Simulation summary

crystal  space group  system  functional  result
Y3ZnN  Cmcm  -  r2SCAN meta-GGA  density of states within about 0.4 eV of the Fermi energy 0.785 states/eV per atom
h-gallium telluride  -  scandium at the gallium position, 1-in-16 replacement  rVV10  density of states within about 0.4 eV of the Fermi energy 0.054 states/eV per atom
HfMnIr2  Fm-3m  Ru substituting for Ir, 1 in 16  vdW-DF2  density of states within about 0.4 eV of the Fermi energy 0.424 states/eV per atom; DOS spin polarization near EF 8.51 %; total magnetization of the cell 38.82 μB; largest on-site spin moment 3.736 μB
SrPd4Si  Pmma, orthorhombic  -  r2SCAN meta-GGA  density of states within about 0.4 eV of the Fermi energy 0.323 states/eV per atom